Calculated properties

Within HSE06, ordered Sc₀.₂₅In₀.₂₅Ga₀.₂₅Al₀.₂₅N (P2/m, monoclinic) (remark: doubtful: it includes the strain energy of another functional's geometry) is found to have an energy of mixing ΔE_mix (reference states: ScIn₂AlN₄ and ScGa₂AlN₄, both in space group P2/m) of -5.971 meV atom⁻¹.